First-principles data

| formula | case | method | remark | reaction threshold energy from thermochemistry at 0 K [eV] |
|---|---|---|---|---|
| gas-phase dissociative ionization e⁻ + BMe2(OMe) → BMe(OMe)⁺ + CH3 + 2 e⁻ | - | CCSD(T)//ωB97X-D3(BJ) | not checked against measurements | 10.08 |
| gas-phase dissociative electron attachment e⁻ + InH2Et → InH2⁻ + C2H5 | - | B2GP-PLYP-D3(BJ)//ωB97X-D3(BJ) | not checked against measurements | 1.15 |
| gas-phase dissociative electron attachment e⁻ + V(NMe2)3 → V(NMe2)2⁻ + NMe2 | - | ωB97M-V//ωB97X-D3(BJ) | not checked against measurements; a ground state's spin is unsure | 2.72 |
| gas-phase dissociative electron attachment e⁻ + ZnHEt → ZnEt + H⁻ | - | r2SCAN-D4//ωB97X-D3(BJ) | not checked against measurements | 2.54 |
| gas-phase GaF⁺ production via e⁻ + GaF(OH) → GaF⁺ + OH + 2e⁻ | - | CCSD(T)//ωB97X-D3(BJ) | not checked against measurements | 12.52 |
| gas-phase ion-pair formation e⁻ + GaMe2(iPr) → GaMe(iPr)⁺ + CH3⁻ + e⁻ | - | r2SCAN-D4//ωB97X-D3(BJ) | not checked against measurements | 8.93 |
| gas-phase dissociative electron attachment e⁻ + AsH2Ph → AsH2 + Ph⁻ | - | ωB97M-V//ωB97X-D3(BJ) | not checked against measurements | 1.98 |
| gas-phase EI fragmentation C2H5I + e⁻ → [CH2ICH2]⁺ (rearrangement ion) + H + 2e⁻ | parent molecule: iodoethane | CCSD(T)//ωB97X-D3(BJ) | - | 11.40 |